{"compound": "gallium selenide (GaSe)", "space_group": "P6_3/mmc, No. 194", "system": "(0001) cleavage, Se-terminated on both sides, β-GaS-type lattice, cut where adjacent atomic planes are 3.31 Å apart", "method": "r²SCAN+rVV10", "longitudinal elastic stiffness along the plane's normal [GPa]": 35}